DFT results

crystal	case	theory	remark	transition-state Bader charge of the reacting Rh atom [e]	transition-state Bader charge of the reacting Mo atom [e]	transition-state Bader charge of the reacting Cl atom [e]
bare rhodium(111)	reaction MoO2Cl2 → MoO2Cl* + Cl* at a full inhibitor layer of (dimethylamino)trimethylsilane (bound by SiMe3(NMe2) → SiC5H14N* + ½ H2; 2.0 per nm²), 0.99 nm² supercell	r²SCAN+rVV10	r2SCAN+rVV10's magnetism here may be an artefact	0.01	2.18	-0.56